Calculated properties

a-InGaZnO₄ surface at a coverage of 6.9 OH/nm², band of the antisymmetric deformation of SiH3 bonded to O (one mode per cell) at the reacting site before the step O-H* + O-SiH3* → (O)2SiH2* + H2 (earlier: SiH3(NiPr2) binds at O-H and loses NiPr2 as HNiPr2), cell area 1.2 nm² / PBEsol (remark: such values missed their lab check in r2SCAN+rVV10; one small patch, and a learned potential made the glass) / harmonic frequency ω 880 1/cm
GaN:Mg,Ti (8.33 and 8.33 cat%, respectively), layered hexagonal structure with the layers fixed flat, lattice-matched in plane to wurtzite (0001), biaxially strained by +2%, one SQS supercell (Ga₄₀Mg₄Ti₄N₄₈) / PBEsol (remark: not checked against measurements) / a 3.273 Å / c-axis length 4.763 Å
the reaction SiH3Cl* → SiH3* + Cl* on Si-terminated tetragonal MoSi2(112) precovered with 3.6 (Cp) per nm², 1.65 nm² cell / harmonic transition-state theory on r2SCAN+rVV10//rev-vdW-DF2 (remark: the same calculation in rev-vdW-DF2 missed its lab check on clean surfaces' barriers; the barrier may be too high, as the path starts above the reactants' lowest state; the layer rearranges into a higher form than its reference, and a lower one may exist; the search may have missed a lower arrangement of the layer) / lg(k_fwd/s⁻¹) at 200 °C -2.1 / lg(k_fwd/s⁻¹) at 300 °C 0.3 / lg(k_fwd/s⁻¹) at 400 °C 1.9 / log10 of the unblocked reaction probability per gas-surface encounter at 300 °C (no blocking by the layer) -12.9
Si₃N₄/Al₀.₂₅Ga₀.₇₅N (polar faces), N atom (bonded to 1 H at 1.02 Å and 2 Si at 1.75 to 1.81 Å; 2.7 Å from the defect's centre; 2.2 Å into the amorphous Si3N4 from the interface at the N face (000-1) of Al0.25Ga0.75N) at an N vacancy (charge 0; spin moment 1 μB; 3.7 Å into the amorphous Si3N4 from the interface at the N face (000-1) of Al0.25Ga0.75N) in a stack / r2SCAN ΔSCF on HSE06 geometries (remark: atoms' shifts narrowly missed their lab check; one small model of the interface; the mean of any spin-split line; the carrier is trapped on other atoms nearby) / N 1s CLS vs. the same atom with the defect absent -0.03 eV
Sn at the Ir/TaN coincidence phase boundary, (111) plane of Ir against the Ta-terminated (0001) plane of WC-type TaN, area per solute 1.02 nm², supercell with 16:13 surface cells, rotation angle 13.9°, in-plane strains in TaN of 2.7% and 2.7% / PBEsol (remark: the same calculation in r2SCAN missed its lab check; an idealized interface, with no sites tried inside the TaN; the conductor would break within itself first) / Rice-Wang ΔW_sep per solute, solute retained on the cleaved Ir surface (< 0 embrittling) -1.93 eV
(0001)-oriented hexagonal La₂O₃ with a hydroxylated surface (OH coverage: 10.0 nm⁻²), band of the O-H stretch of OH bonded to Hf and La (one mode per cell) at the reacting site after the step O-HfCl3* + H2O → O-HfCl2(OH)* + HCl (earlier: HfCl4 binds at O-H and loses Cl as HCl), cell area 1.2 nm² / PBEsol (remark: one of several forms of this termination; the product may have lower forms) / d_avg of the bonds involved in the stretching mode 0.972 Å
pristine Pt(111), ordered monolayer of the phosphonic acid C6H7O3P (R-PO(OH)2 → RPO3* + H2, R = phenyl), surface density 3.75 molecules per nm², 1 in each cell / rev-vdW-DF2 (remark: this kind of calculation missed its lab check; such changes were mostly too negative) / ΔWF upon coating -1.71 eV
unmodified RuAl (110) surface, ordered monolayer of the alkyne C14H26 (R-C≡CH → RCC* + ½ H2, R = dodecyl), surface density 3.99 molecules per nm², 1 in each cell / r2SCAN+rVV10 on rev-vdW-DF2 geometries (remark: not checked against measurements; r2SCAN+rVV10's magnetism here may be an artefact) / ΔE_rxn per molecule (vs uncoated surface + gas, negative if favourable) -3.42 eV / substrate work function before coating 4.81 eV
aqueous cleavage of the Si-O bond of Si(OSiH3)2(CH3)-OSiH3 (a cluster model of a low-k organosilicate) by water (helped by acetic acid), with 3 extra explicit water molecules and 1 M etchant, via an associative route / PBE0-D3(BJ)/SMD//B3LYP-D4 (remark: this method missed its lab check; in ωB97M-V/SMD it lies below a neighboring minimum, so is no barrier from that side) / ΔG of TS1 for Si-O bond formation at 25 °C with respect to the separate reactants 80.7 kJ mol⁻¹
CoH(PF₃)₄* + H* → Co(PF₃)₄* + H₂* on CoSi₂(110) (Co/Si termination) / optB88-vdW//rev-vdW-DF2 (remark: the same calculation in rev-vdW-DF2 missed its lab check) / barrier height from the separately adsorbed reactants 0.65 eV
gaseous CuCp, name: (cyclopentadienyl)copper / binary-encounter-Bethe (BEB) theory on G0W0 levels//ωB97X-D3(BJ) (remark: not checked against measurements) / total EI cross section (50 eV) 14.7 Å² / total EI cross section (70 eV) 15.8 Å² / total EI cross section (100 eV) 15.8 Å² / total EI cross section (200 eV) 13.4 Å² / total EI cross section (500 eV) 8.52 Å² / total EI cross section (1000 eV) 5.39 Å²
bare bixbyite Y2O3(111), reaction YCl3* + CO(g) → YCl3(CO)* at a top Y atom (originally bonded to 5 O), 1.94 nm² cell / RPBE//r2SCAN+rVV10 (remark: not checked against measurements; a state may be metastable) / energy of reaction for ligand uptake 0.23 eV